Computed values

With PET-OMAD-S (machine-learned potential), we obtain for a neutral Rh vacancy defect in intermetallic Sr$_{2}$Rh$_{3}$Pt (space group R-3m, no. 166) (24-atom supercell, referenced to the pure elements) an energy of formation of 1.20 eV.

With PBEsol+DMFT, we obtain for Li$_{5}$CuO$_{4}$ (lithium copper oxide) (space group P-1, no. 2) a largest persistent d-electron local moment in the paramagnet of 0.011 μ_B and an instantaneous d-shell moment (maximum over sites) of 0.811 μ_B.

With DFT (PBEsol), we obtain for La$_{8}$P$_{4}$S$_{3}$ (space group C2/m, no. 12) a Debye temperature Θ$_{D}$ from the average sound velocity of 300.5 K.

With DFT (PBEsol), we obtain for substitutional Ir on the Nb site in Ba$_{2}$LaNbO$_{6}$ (barium lanthanum niobium oxide) (space group C2/m, no. 12) (site fraction 1/4) (remark: doubtful: two programs disagree under PBEsol) a substitutional energy of 7.31 eV.